Li2SrSnTe3Se (No. 8) was studied in PBEsol, where its ΔEf equals -0.91 eV atom⁻¹. Within r2SCAN, Li3AgI4 (No. 121) is found to have a lowest ω_opt(Γ) (< 0 if imaginary) of 35.91 cm^-1, an orientationally averaged electronic relative permittivity εr,∞ of 3.370, a n∞ (orientational average) of 1.836 and a signed birefringence (nε − nω) of -0.003. NbMo7 (No. 139) was studied in PBEsol, where its volume per atom equals 15.6 Å³/atom. Within HSE06, GeSi3 (No. 59) is found to have a calculated Eg (direct) of 1.243 eV. WMoPt2 (No. 123) was studied in SOGGA, where its bulk modulus B equals 323 GPa. Within PBEsol, MgY2Sc (No. 123) (remark: doubtful: it relaxed to a cell whose proportions differ from the given one's by over 8%) is found to have a product of resistivity and electron mean free path, averaged over directions of 15.17 10⁻¹⁶ Ω m², a ρλ figure of merit for basal-plane transport of 14.68 10⁻¹⁶ Ω m², a ρλ figure of merit for c-axis transport of 16.25 10⁻¹⁶ Ω m², a polycrystalline Poisson's ratio ν (Hill average) of 0.316, a polycrystalline longitudinal sound velocity of 4.238 km s⁻¹ and a transverse wave speed cT in a polycrystalline solid of 2.199 km s⁻¹. Al3AsSb2 (No. 156) (-1.6% biaxial strain in the (0001) plane) was studied in r2SCAN, where its lowest ω_opt(Γ) (< 0 if imaginary) equals 49.73 cm^-1, its lattice thermal conductivity (κxx + κyy + κzz)/3 at 300 K equals 40.36 W m-1 K-1, its 300 K lattice thermal conductivity (LTC) transverse to the c axis equals 42.61 W m-1 K-1, its lattice thermal conductivity parallel to c (300 K) equals 35.87 W m-1 K-1 and its average lattice thermal conductivity of the isotopically pure crystal at 300 K equals 41.28 W m-1 K-1. GaAl7N8 (No. 65) (+2% biaxial strain in the (001) plane) was studied in PBEsol+D3(BJ), where its calculated Eg (direct) equals 3.295 eV. CuPtAg4 (No. 12) was studied in HISS, where its calculated VBM–CBM gap equals 0.00 eV. Within MACE-MPA-0 (machine-learned potential), Sc2HfCu (P4/mmm) (-0.5% uniaxial strain along [001]) is found to have a volume per atom of 19.9 Å³/atom. Li4SrAs2 (No. 166) was studied in r²SCAN+SOC, where its ΔEf equals -1.01 eV atom⁻¹. VRu2 (No. 71) (on the lattice of VNi2) was studied in HSE06, where its lowest ω_opt(Γ) (< 0 if imaginary) equals 130.6 cm^-1.